Calculated properties

At the r2SCAN meta-GGA level, HfCoNi2 (P4/mmm) shows an optical absorption per unit volume of a small spherical particle in water between 400 and 700 nm of 8.0 μm²/μm³ and an optical absorption per unit volume of a small spherical particle in water between 700 and 1350 nm of 2.7 μm²/μm³.
At the r2SCAN meta-GGA level, Pt6B (C2/c) shows an optical absorption per unit volume of a small spherical particle in water between 400 and 700 nm of 19 μm²/μm³ and an optical absorption per unit volume of a small spherical particle in water between 700 and 1350 nm of 3.1 μm²/μm³.
At the r2SCAN meta-GGA level, Nb2Ni3Ru3 (#47) shows an optical absorption per unit volume of a small spherical particle in water between 400 and 700 nm of 7.6 μm²/μm³ and an optical absorption per unit volume of a small spherical particle in water between 700 and 1350 nm of 2.7 μm²/μm³.
At the r2SCAN meta-GGA level, SrCu2Ge2 (#129) shows an optical absorption per unit volume of a small spherical particle in water between 400 and 700 nm of 29 μm²/μm³ and an optical absorption per unit volume of a small spherical particle in water between 700 and 1350 nm of 4.8 μm²/μm³.
According to r2SCAN meta-GGA, V4W4Mo3 (#139) has an optical absorption per unit volume of a small spherical particle in water between 400 and 700 nm of 11 μm²/μm³ and an optical absorption per unit volume of a small spherical particle in water between 700 and 1350 nm of 3.9 μm²/μm³.
According to r2SCAN+rVV10, La5Sb4Te (#71) has an optical absorption per unit volume of a small spherical particle in water between 400 and 700 nm of 11 μm²/μm³ and an optical absorption per unit volume of a small spherical particle in water between 700 and 1350 nm of 2.8 μm²/μm³.
At the r2SCAN meta-GGA level, YPt4CuGa2 (#166) shows an optical absorption per unit volume of a small spherical particle in water between 400 and 700 nm of 19 μm²/μm³ and an optical absorption per unit volume of a small spherical particle in water between 700 and 1350 nm of 4.0 μm²/μm³.
At the r2SCAN meta-GGA level, LiY2Os (#225) shows an optical absorption per unit volume of a small spherical particle in water between 400 and 700 nm of 20 μm²/μm³ and an optical absorption per unit volume of a small spherical particle in water between 700 and 1350 nm of 7.5 μm²/μm³.
At the r2SCAN meta-GGA level, Mg2Ag5Al3 (#12) shows an optical absorption per unit volume of a small spherical particle in water between 400 and 700 nm of 12 μm²/μm³ and an optical absorption per unit volume of a small spherical particle in water between 700 and 1350 nm of 3.7 μm²/μm³.
According to r2SCAN meta-GGA, TaNiRhPt (#119) has an optical absorption per unit volume of a small spherical particle in water between 400 and 700 nm of 7.9 μm²/μm³ and an optical absorption per unit volume of a small spherical particle in water between 700 and 1350 nm of 5.0 μm²/μm³.
At the r2SCAN meta-GGA level, PtAg (#187) shows an optical absorption per unit volume of a small spherical particle in water between 400 and 700 nm of 21 μm²/μm³ and an optical absorption per unit volume of a small spherical particle in water between 700 and 1350 nm of 4.1 μm²/μm³.
At the r2SCAN meta-GGA level, Y5Pt6 (Cmmm) shows an optical absorption per unit volume of a small spherical particle in water between 400 and 700 nm of 14 μm²/μm³ and an optical absorption per unit volume of a small spherical particle in water between 700 and 1350 nm of 7.5 μm²/μm³.
According to r2SCAN meta-GGA, BaPd3Zn2 (#191) has an optical absorption per unit volume of a small spherical particle in water between 400 and 700 nm of 20 μm²/μm³ and an optical absorption per unit volume of a small spherical particle in water between 700 and 1350 nm of 5.0 μm²/μm³.
At the r2SCAN meta-GGA level, La2C2Se (#15) shows an optical absorption per unit volume of a small spherical particle in water between 400 and 700 nm of 27 μm²/μm³ and an optical absorption per unit volume of a small spherical particle in water between 700 and 1350 nm of 7.5 μm²/μm³.
At the r2SCAN meta-GGA level, BaPdZnGa2 (#119) shows an optical absorption per unit volume of a small spherical particle in water between 400 and 700 nm of 24 μm²/μm³ and an optical absorption per unit volume of a small spherical particle in water between 700 and 1350 nm of 5.3 μm²/μm³.
According to r2SCAN meta-GGA, Zr3Ni4 (R-3) has an optical absorption per unit volume of a small spherical particle in water between 400 and 700 nm of 13 μm²/μm³ and an optical absorption per unit volume of a small spherical particle in water between 700 and 1350 nm of 4.9 μm²/μm³.
According to r2SCAN meta-GGA, ZrAsP (#129) has an optical absorption per unit volume of a small spherical particle in water between 400 and 700 nm of 11 μm²/μm³ and an optical absorption per unit volume of a small spherical particle in water between 700 and 1350 nm of 4.9 μm²/μm³.
At the r2SCAN meta-GGA level, ordered YMg0.5Zn1.5Ga2 (#115) shows an optical absorption per unit volume of a small spherical particle in water between 400 and 700 nm of 13 μm²/μm³ and an optical absorption per unit volume of a small spherical particle in water between 700 and 1350 nm of 4.3 μm²/μm³.
According to r2SCAN meta-GGA, ordered HfTa0.5Nb0.5C2 (#10) has an optical absorption per unit volume of a small spherical particle in water between 400 and 700 nm of 14 μm²/μm³ and an optical absorption per unit volume of a small spherical particle in water between 700 and 1350 nm of 12 μm²/μm³.
According to r2SCAN meta-GGA, Sc3Pd2AuIn3 (#189) has an optical absorption per unit volume of a small spherical particle in water between 400 and 700 nm of 17 μm²/μm³ and an optical absorption per unit volume of a small spherical particle in water between 700 and 1350 nm of 3.2 μm²/μm³.
According to r2SCAN meta-GGA, Li5Zr3S8 (#166) has an optical absorption per unit volume of a small spherical particle in water between 400 and 700 nm of 3.2 μm²/μm³ and an optical absorption per unit volume of a small spherical particle in water between 700 and 1350 nm of 2.5 μm²/μm³.
At the r2SCAN meta-GGA level, Ti3S (#82) shows an optical absorption per unit volume of a small spherical particle in water between 400 and 700 nm of 13 μm²/μm³ and an optical absorption per unit volume of a small spherical particle in water between 700 and 1350 nm of 4.1 μm²/μm³.
According to r2SCAN meta-GGA, Heusler Co2MnGe has an optical absorption per unit volume of a small spherical particle in water between 400 and 700 nm of 7.2 μm²/μm³ and an optical absorption per unit volume of a small spherical particle in water between 700 and 1350 nm of 8.8 μm²/μm³.
According to r2SCAN meta-GGA, Ca7Sn3N2 (#65) has an optical absorption per unit volume of a small spherical particle in water between 400 and 700 nm of 12 μm²/μm³ and an optical absorption per unit volume of a small spherical particle in water between 700 and 1350 nm of 3.9 μm²/μm³.